Calculated properties

According to DFT-LDA, Ti2Ru2AsP (P-6) (on the lattice of Hf2Ru2AsP) has a near-Fermi-level density of states (DOS, window half-width ≈ 0.4 eV) of 0.734 states/eV per atom.

According to GGA-PBEsol, MgZnO2 (P3m1) (P3m1 order with 17% unlike pairs) has a density ρ of 4.258 g/cm3, a nearest-neighbor distance averaged over all atoms of 1.973 Å, a lattice parameter a of 3.263 Å and a lattice constant c of 15.44 Å.